Calculated properties

Formula	Space group	Functional	Hole mass (harmonic mean over directions) [m_e]
Ba3Mg2CdB3O9F3	R3	DFT-PBE	2.785